Within HSE06, SnPb2GeSe8 [P2/m, No. 10] is found to have a calculated band gap of 0.0 eV.
SiGeTe2I2 [P-1] was studied in evGW0@r2SCAN, where its calculated band gap equals 1.7 eV.
NbMoSi2 [P3m1] (on the lattice of NbMoAs2) was studied in HSE06, where its calculated band gap equals 0.0 eV.
cubic MnZrF6 [Fm-3m, No. 225] was studied in AM05, where its calculated band gap equals 2.5 eV.
Within HSE12+SOC, CaInCl3 [Cmcm] is found to have a calculated band gap of 4.5 eV.
Measurements on unstrained Fe3Al (Fm-3m) find a band gap of 0 eV (metallic, no gap). Within HSE06, Fe3Al [Fm-3m, No. 225] (ε_biax = +3.6% in the (111) plane) is found to have a calculated band gap of 0.0 eV.
NiRh2Zn3 [P4/mmm, No. 123] was studied in HSE06, where its calculated band gap equals 0.0 eV.
Within HSE06, Y3Ni2Ag [P4/mmm, No. 123] is found to have a calculated band gap of 0.0 eV.
Within SCAN+rVV10, Sn5Ge4Pb3 [P3m1, No. 156] is found to have a calculated band gap of 0.0 eV.
VNb2TaC4 [Pmm2, No. 25] (in the unit cell of TiNb2TaC4) was studied in HSE06, where its calculated band gap equals 0.0 eV.
InGa3N3As [Cm] (+3% biaxial strain in the (010) plane) was studied in HISS, where its calculated band gap equals 0.0 eV.
V2MoO8 [Cmm2, No. 35] was studied in HSE06, where its calculated band gap equals 2.2 eV.
K2AgSb [Cmcm, No. 63] (uniaxial strain ε = -2.25% along [100]) was studied in r2SCAN+SOC, where its calculated band gap equals 1.4 eV.
Within HISS, FePd2Cu [P4/mmm] (+1.5% uniaxial strain along [001]) (remark: doubtful: it relaxed to a cell whose proportions differ from the given one's by over 8%) is found to have a calculated band gap of 0.0 eV.
Ni5Al3 [Cmmm] (+2% biaxial strain in the (100) plane) was studied in HSE06, where its calculated band gap equals 0.0 eV.
Within optB88-vdW+SOC, CaPtFeSi2 [I-4m2, No. 119] is found to have a calculated band gap of 0.0 eV.
Cd6SSe2Te3 [Pm] was studied in HISS, where its calculated band gap equals 1.6 eV.
InSnSb [P3m1, No. 156] ([0001] axis strained by +1.5%, remaining dimensions unchanged) was studied in HSEsol+SOC, where its calculated band gap equals 0.0 eV.
ZrNi4Cu [F-43m, No. 216] was studied in PBEsol+DMFT, where its calculated band gap equals 0.0 eV.
LuCuOS [P4/nmm, No. 129] (under 5 GPa pressure) was studied in WC, where its calculated band gap equals 1.5 eV.
As measured, Ta2O5 (phase not stated) has a band gap of 4.0 eV (n-type). Within HSE06, Ta2O5 [Pmmn, No. 59] is found to have a calculated band gap of 3.8 eV.
Within HSE06, SrGeP2O8 [C2/m] (+0.5% uniaxial strain along [010]) is found to have a calculated band gap of 6.4 eV.
Within optPBE-vdW, AgAl4 [R-3m, No. 166] (in the unit cell of CoAl4) is found to have a calculated band gap of 0.0 eV.
Within LAK, RbTlO2 [R-3m, No. 166] is found to have a calculated band gap of 1.4 eV.
Within r2SCAN, HfTa2AlC4 [Pmmm, No. 47] is found to have a calculated band gap of 0.0 eV.
AuBiOTe [Cmme, No. 67] (under 1.5 GPa pressure) was studied in HSE06, where its calculated band gap equals 0.5 eV.
Within HSE06, Be5Se2Te3 [I-4m2] (at 3 GPa) is found to have a calculated band gap of 2.5 eV.
Within HSE06, GaAl3As3Sb [P3m1] (+2.4% biaxial strain in the (0001) plane, other dimensions held) is found to have a calculated band gap of 0.7 eV.
Ca3AlO [Pm-3m, No. 221] (uniaxial strain ε = +0.5% along [110]) was studied in HSE06, where its calculated band gap equals 0.0 eV.
Experiment gives unstrained NbS2 (2H, P63/mmc) a band gap of 0 eV (a metal, no gap). Within LDA, 2H-NbS2 (+2.25% shear deformation between [1-100] and [0001]) is found to have a calculated band gap of 0.0 eV.
TiNb5 [C2/m, No. 12] was studied in HSE06, where its calculated band gap equals 0.0 eV.
Experimentally, LuIr2 (Fd-3m) has a band gap of 0 eV (C15, a metal, no gap). Within WC, LuIr2 [Fd-3m] is found to have a calculated band gap of 0.0 eV.